formula  symmetry  case  theory  remark  result
isolated neutral B–In atom pair  -  lowest electronic state found, relative to the separated-atom limit  scalar-relativistic PBE0  not checked against measurements  interaction potential at an internuclear distance of 0.125 Å 11136.6 eV; interaction potential at an internuclear distance of 0.15 Å 8112.0 eV; interaction potential at an internuclear distance of 0.2 Å 4793.9 eV; interaction potential at an internuclear distance of 0.25 Å 3024.5 eV; interaction potential at an internuclear distance of 0.3 Å 1987.3 eV; interaction potential at an internuclear distance of 0.35 Å 1361.0 eV
*Al(N(CH3)2)3 + *TiI4 → *Al(N(CH3)2)3I + *TiI3 step over the Al-terminated γ-TiAl (110) facet  -  -  harmonic transition-state theory on rev-vdW-DF2  this method missed its lab check on barriers; the program warned about an electronic state; close to its periodic image, so may depend on the cell's size  lg(k_rev/s⁻¹) at 300 °C, site-normalised, unit coverages 3.4
HCl* + O* → OH* + Cl* on Mo5Si3 (110), Si-terminated surface  -  -  RPBE//rev-vdW-DF2  not checked against measurements  reaction energy E_rxn, non-interacting separate adsorbates -1.01 eV
gaseous Si(OMe)2  -  name: dimethoxosilicon  binary-encounter-Bethe (BEB) theory on Hartree-Fock orbitals with an ωB97M-V threshold  not checked against measurements  maximum total ionisation cross section by electron impact 11.3 Å²; energy of the electron-impact ionisation cross-section maximum 80 eV
clean Cu(111)  -  surface Cu atom (bonded to 9 Cu, and to N of the adsorbate; 0.1 Å above the adsorbate-free surface's top heavy atom; one of 2 alike) beside intact adsorbed NF2, adsorbed at a surface density of 1.14 × 10¹⁴ per cm²  r2SCAN+rVV10  -  min. Cu-Cu bond distance 2.48 Å; maximum Cu–Cu bond length 2.64 Å; distance from surface Cu to the bonded N atom of the adsorbate 1.95 Å
As2Se3  C2/m, monoclinic  silicon at an interstitial site (Si_i)  HSE06 hybrid DFT  a further charge may be stable; a lower state may be missing; this method missed its lab check  minimum stable charge state 0.00 e
[ReO3(OH)(H2O)](aq) + H2O2(aq) = [ReO2(O2)(OH)(H2O)](aq) + H2O  -  ligand, in any protonation state: peroxide  ωB97M-V/SMD//B3LYP-D4 with 12 explicit outer waters  not checked against measurements, and ωB97M-V/SMD's mean absolute error on binding constants is 1.8 log units; a species may have a lower form; a species often fell apart among outer waters  log10(Keq) at T = 25 °C -1.8; standard reaction free energy ΔG° at 25 °C 10.2 kJ mol⁻¹
substitutional Ru on the Al site at the Σ3 (111)[1-10] symmetric tilt grain boundary of CsCl-type IrAl  -  solute coverage of one atom per 0.62 nm²  DFT (PBEsol)  not checked against measurements  min E_seg vs. substitutional solute in bulk IrAl (E_seg < 0: segregation favored) -1.35 eV
InGaZnO4 (amorphous, low density, 4.75 g/cm³)  -  O atom (of a hydroxyl; neighbours Ga at 1.97 Å (which has 4 O), In at 2.14 Å (5 O), Zn at 2.47 Å (4 O); H at 0.981 Å; 0.98 Å from the defect) at interstitial H (charge +1; as a hydroxyl; nearest metals Ga at 2.4 Å, In at 2.7 Å, Zn at 2.9 Å, In at 2.9 Å and Zn at 3.2 Å)  LAK ΔSCF on r2SCAN geometries  a learned potential made the glass; without the cell's charged background, about 0.2 eV higher per unit of positive charge  O 1s BE shift vs. mean O BE of the defect-free film 2.19 eV
free-standing (110) film of 3 cation layers cut from zinc blende (F-43m) ZnO  -  bare slab, Miller indices for a 4.5 × 4.5 × 4.5 Å cell  HSE06 on r2SCAN+rVV10 geometries  not checked against measurements  surface formation energy (mean of both faces) 1.1 J/m²; E − E_bulk(wurtzite, P63mc) 668.5 meV per cation; energy of the crystal that it was cut from relative to the bulk wurtzite (P63mc) phase 22.5 meV per cation; vacuum-level difference ΔE_vac between the two sides (absolute value) 0.00 eV
gas-phase reaction S(OtBu)2 → S(OtBu) + OtBu  -  -  a collision-limit estimate on ωB97M(2)//PBE0-D3(BJ)  not checked against measurements  log10 of an upper bound on the high-pressure rate constant in s⁻¹ at 200 °C -9.9; log10 of an upper bound on the high-pressure rate constant in s⁻¹ at 300 °C -4.5; log10 of an upper bound on the high-pressure rate constant in s⁻¹ at 400 °C -0.8
non-crystalline In–Ga–Zn oxide with [In]:[Ga]:[Zn] = 5:1:6  -  Zn atom (bonded to 5 O; to 4 O without the defect; 2.95 Å from the defect) at an O vacancy holding one H (charge +1; as H on metal; the missing O was bonded to 2 In and 2 Zn; nearest metals Zn at 2.0 Å, In at 2.3 Å, Zn at 2.4 Å, In at 2.5 Å and Zn at 2.9 Å)  LAK on r2SCAN geometries  such values missed their lab check; a learned potential made the glass  ⁶⁷Zn quadrupolar coupling constant C_Q 15.6 MHz
SiO2(101) (α-cristobalite, single SiOH: 4.9 nm⁻²)  -  C atom (in C10H24MoN3; bonded to 3 H and C; one of 6 alike) of the adsorbed product of the step O-H* + Mo(NtBu)2(NMe2)2 → O-Mo(NtBu)2(NMe2)* + HNMe2, adsorbed at a surface density of 0.61 × 10¹⁴ per cm²  r2SCAN on r2SCAN+rVV10 geometries  the product may have lower forms  Bader atomic charge q(C) in the electronic ground state 0.02 e; Bader charge of C with the core hole (hole charge included) -1.12 e; core-hole-induced increase in the adsorbate's Bader electron count (overestimates CT) 0.07; max–min spread in initial-state C 1s chemical shifts among like atoms 0.34 eV
hydroxylated α-Al2O3(0001), with 15.3 bridging OH per nm²  -  C atom (in a molecule with no bond to the surface; bonded to 3 H and O) of intact adsorbed MeOH, coverage 0.73 per nm²  r2SCAN ΔSCF on r2SCAN+rVV10 geometries  -  C 1s core-level binding energy (CLBE, from the surface's pre-adsorption vacuum level, aligned to one measured peak) 291.06 eV
m-Hf0.5Zr0.5O2 (-111) slab in vacuum (P21/c, 8 cation layers)  -  alternating Hf and Zr planes, in-plane lattice parameters relaxed, as-cut areas used, clean surfaces  one-shot HSE06 on r2SCAN+rVV10 orbitals and geometries  not checked against measurements; the k-mesh can miss a band edge  ionisation energy on the higher-vacuum-level side 7.64 eV; ionization potential (IP) at the face with the lower vacuum level 7.59 eV; electron affinity of the surface with the higher vacuum level 2.55 eV; electron affinity (EA) on the lower-vacuum-level side 2.50 eV; theoretical bandgap (counting any surface states) 5.1 eV
the gas-phase reaction MoOF4 + Si(NH2)4 → MoO(NHSi(NH2)3)F3 + HF  -  second reactant: a molecular model of an amino group; surface modeled: silicon nitride  ωB97M-V//ωB97X-D3(BJ)  not checked against measurements; part of the path wasn't followed, so the barrier may be higher  298 K activation enthalpy for the singlet channel measured from the separated-reactant asymptote 18.4 kJ mol⁻¹
Si44N62H26 supercell representing amorphous SiN:H with 20 at% H  -  reaction Si-H + HF → Si-F + H2 of one molecule with one Si-H bond, at one 1.49 Å bond picked for a low product, with the attacked Si bonded to 1 H and 3 N, and the leaving H to 1 Si, before the molecule comes  r2SCAN+rVV10  the glass is a bond-switching model  Bader charge on the attacked Si atom 3.00 e; Bader charge of the leaving hydrogen -0.69 e
dimerized Si(100) slab (2×1 reconstruction, one terminal H per dimer atom)  -  band of the Si-Si stretch of Si bonded to three C and Si (mixed with the motion of the slab's own bonds; one mode per cell) at the reacting site after the step Si-H* + SiMe3(NMe2) → Si-SiMe3* + HNMe2, cell covering 1.2 square nanometres  DFT (PBEsol)  not checked against measurements; the product may have lower forms; less sure, as it couples to atoms that were held; rough, from few k-points  integrated IR absorption intensity per cell, summed over both in-plane polarisations 7.9 km/mol
gaseous SnHCl3  -  name: trichlorohydridotin  binary-encounter-Bethe (BEB) theory on Hartree-Fock orbitals with an ωB97M-V threshold  not checked against measurements  total ionisation cross section σ_ion for 12 eV electrons 0.0215 Å²; total ionisation cross section σ_ion for 15 eV electrons 1.31 Å²; total ionisation cross section σ_ion for 20 eV electrons 4.66 Å²; total ionisation cross section σ_ion for 30 eV electrons 8.98 Å²; total ionisation cross section σ_ion for 50 eV electrons 12.3 Å²; total ionisation cross section σ_ion for 70 eV electrons 12.8 Å²
cubic diamond (C)  -  rhenium on a lattice site (Re_C), -1 charge state, excluding phonon scattering by free carriers  PBEsol (partly with r2SCAN force constants) + T-matrix and Boltzmann transport  the same calculation in r2SCAN missed its lab check on dopants that give free carriers; from a small supercell, whose images affect the defect strongly  κL at 300 K with 1 × 10¹⁷ defects/cm³ 2280 W m-1 K-1; phonon heat conductivity for 1 × 10¹⁸ defects per cubic centimetre at 300 K 2110 W m-1 K-1; lattice thermal conductivity at 300 K for a defect concentration of 1 × 10¹⁹ cm⁻³ 1410 W m-1 K-1; lattice thermal conductivity κL (300 K, 1e20 defects/cm³) 440 W m-1 K-1
gas-phase dissociation ZrCp(NH2)3⁺ → Zr(NH2)3⁺ + Cp  -  -  ωB97M-V//ωB97X-D3(BJ)  not checked against measurements  dissociation energy D_0 2.05 eV
aqueous oxidation of the Si-C bond of Si(OH)3-CH2SiH3 (a cluster model of SiC or SiCO) by H2O2  -  stepwise oxidative pathway, 1 M etchant, 3 added explicit waters  ωB97M-V/SMD//B3LYP-D4  this method missed its lab check; the change with temperature is unreliable  maximum Gibbs energy rise from the reactants or any minimum to a later transition state at 80 °C 175.5 kJ mol⁻¹; lg(k/s⁻¹) per bond from Eyring theory at 80 °C and c(etchant) = 1 mol/L -13.1
gas-phase dissociative electron attachment e⁻ + MoCp2H → MoCpH + Cp⁻  -  -  ωB97M-V//ωB97X-D3(BJ)  not checked against measurements; a ground state's spin is unsure  thermodynamic energy threshold E_thr at 0 K 3.15 eV
surface step CH2C* + O* → CHC* + OH* on the (211) face of iridium  -  -  harmonic transition-state theory on RPBE//rev-vdW-DF2  a lower path, on which other bonds change too, may exist  log10 k_fwd (s⁻¹ per site, unit coverages) at 200 °C -6.5; log10 k_fwd (s⁻¹ per site, unit coverages) at 300 °C -3.1; log10 k_fwd (s⁻¹ per site, unit coverages) at 400 °C -0.7; lg(k_rev/s⁻¹) at 300 °C, site-normalised, unit coverages -4.3
5-layer stack of WS2 in AbA CaC BcB CaC AcA stacking  -  stacking listed bottom to top, anions in uppercase  DFT-LDA  not checked against measurements  out-of-plane distance between the interfacial atomic planes of layers 1 and 2 from the bottom 2.937 Å; out-of-plane distance between the interfacial atomic planes of layers 2 and 3 from the bottom 2.942 Å; out-of-plane distance between the interfacial atomic planes of layers 3 and 4 from the bottom 2.942 Å; out-of-plane distance between the interfacial atomic planes of layers 4 and 5 from the bottom 2.948 Å
ligand-exchange pathway from AlH(CH3)2 + SiH2Cl2 to AlH(CH3)Cl + SiH2ClCH3 in the gas phase  -  -  r2SCAN-D4//ωB97X-D3(BJ)  not checked against measurements  298 K activation enthalpy for the singlet channel measured from the separated-reactant asymptote 53.9 kJ mol⁻¹
inward diffusion of B at the Al/Sc-terminated Al3Sc(111) surface  -  1.1 B atoms/nm², from its most stable site on the surface to that up to 2.15 Å deep  rev-vdW-DF2  not checked against measurements  overall classical barrier height (ZPE excluded) 0.63 eV; zero-point vibrational energy (ZPVE) correction to the barrier height -0.04 eV; pre-exponential factor k0 of the rate coefficient at 300 °C 1.5e+13 s⁻¹
gas-phase dissociative electron attachment e⁻ + GeF4(NCMe) → GeF3(NCMe) + F⁻  -  NCMe: acetonitrile  B2GP-PLYP-D3(BJ)//ωB97X-D3(BJ)  not checked against measurements  thermodynamic energy threshold E_thr at 0 K 1.92 eV
Mo(acac)3 on Mo(110)  -  acac: acetylacetonate  rev-vdW-DF2  this method missed its lab check on binding energies  Gibbs adsorption energy within the harmonic approximation at 200 °C and 10 Pa -5.06 eV; Gibbs adsorption energy within the harmonic approximation at 300 °C and 10 Pa -4.64 eV; Gibbs adsorption energy within the harmonic approximation at 400 °C and 10 Pa -4.23 eV
TiN  Fm-3m  (201) surface, unreconstructed, vicinal to (100)  r2SCAN+rVV10 on rescaled PBEsol geometries  not checked against measurements  surface formation energy 2.6 J/m²
diamond-cubic Ge  -  zinc at an interstitial site (Zn_i), total spin moment of 0 μB in the +2 charge state and 1 μB in the +1 charge state  HISS  such values missed their lab check  0 K emission peak width (FWHM) for capture of a CBM electron by the +2 charge state 0.04 eV; spectral width of the emission at T = 0 K (h⁺ capture, initial q = +1) 0.04 eV
clean Co(0001)  -  surface Co atom (bonded to H and 9 Co, and to As of the adsorbate; 0.1 Å above the adsorbate-free surface's top heavy atom) beside reacted AsH3 (split into As (on Co) and 3 × H (on Co)), adsorbed at a surface density of 1.19 × 10¹⁴ per cm²  RPBE ΔSCF on r2SCAN+rVV10 geometries  its lab check passed, but had no case like this; its calibration, in a metal, may not carry over; other products may be lower; about the mean of a spin-split line  EB(Co 2p3/2) (EF = 0, calibrated to one experimental line) 778.17 eV